Computed values

According to DFT-r2SCAN, Ag2Au2Zn in Cmc21 has an absorptive part of the interband relative permittivity at 3 eV of 4.8 and an absorptive part of the interband relative permittivity at 5 eV of 4.0.
At the DFT-HSE06 level, CsRhF4 in P-1 shows a calculated minimum vertical gap between the valence and conduction bands of 4.13 eV and a calculated energy gap including spin-orbit interaction of 4.11 eV.
At the DFT-r2SCAN level, MgAu2In2 in Pmmn shows a plasma frequency of 6.77 eV, a root mean square (RMS) electron velocity on the Fermi surface of 11.7 ×10⁵ m/s, a ρ0 × λ of 13.2 ×10⁻¹⁶ Ω m², a ħω_p,min of 5.15 eV, an ωp,max of 7.70 eV and a ρ0λ along the best axis of 10.4 ×10⁻¹⁶ Ω m².
According to DFT-r2SCAN, YAl3Ge3 in R-3 has a L* value of 73, an a* (CIELAB colour) of 1, a CIELAB b* (+ yellow, − blue) of -6 and a C* of 6.
According to r2SCAN+rVV10, Y3Te2 in R-3m has an Y 4d electron count per atom (filled states) of 2.1, an Y 4d-band center vs. EF (occupied states) of -2.26 eV, a Te 5s electron count per atom (filled states) of 1.6, a Te 5s-band center vs. EF (occupied states) of -12.64 eV, a Te 5p electron count per atom (filled states) of 4.5 and a Te 5p-band center vs. EF (occupied states) of -4.34 eV.
At the DFT-r2SCAN level, BaCeCrN4 in P21/m shows a me* of 12.00 m0.
According to DFT-r2SCAN, CaPd(PO4)2 in P-3 has a conduction-band density-of-states effective mass of 22 m0, an effective density of states at the conduction band edge at 300 K of 2.6e+21 cm⁻³, an energy separation to the next conduction band of 0.00 eV, an effective mass (holes) of 3.0 m0, a mdh* of 4.5 m0 and an effective density of states in the valence band at 300 K of 2.4e+20 cm⁻³.
According to DFT-r2SCAN, La4Ag in I4/mmm has a La 5d contribution to N(EF) in states per eV per La atom of 0.81, a La 4f contribution to N(EF) in states per eV per La atom of 0.093 and an Ag 4d contribution to N(EF) in states per eV per Ag atom of 0.051.
At the DFT-r2SCAN level, the 193Ir Mössbauer spectrum of Ni6Ir2Si in C2/m shows an isomeric shift of iridium referred to Ir metal of 0.39 mm/s.
At the DFT-r2SCAN level, CaZn4 in I4/mmm shows a volume-normalised absorption cross-section of a small spherical particle in water over 400–700 nm of 27 μm²/μm³ and a volume-normalised absorption cross-section of a small spherical particle in water over 700–1350 nm of 2.9 μm²/μm³.
At the DFT-r2SCAN level, PdCu2Au in P4/mmm shows an avg. Bader charge (Pd) of -0.21 e, an avg. Bader charge (Cu) of 0.31 e and an avg. Bader charge (Au) of -0.41 e.
At the DFT-r2SCAN level, LiRhSn4 in I4/mcm shows an avg. Bader vol. (Li) of 3.5 Å³, an avg. Bader vol. (Rh) of 21.1 Å³ and an avg. Bader vol. (Sn) of 25.2 Å³.